Simulation summary

Cu4CoSi2S7 (C2) by DFT-PBEsol (remark: not the ground state) → energy of formation -0.47 eV per atom
SrY2S3 (P-3m1), P3m1 order with 33% unlike pairs by DFT-r2SCAN → energy of formation -2.33 eV per atom